{"compound": "ordered Mg0.5Zn0.5Ge2O5", "space_group": "C2", "method": "HSE", "mean distance from Mg to its 5 nearest neighbours [Å]": 2.045, "mean distance from Zn to its 5 nearest neighbours [Å]": 2.059}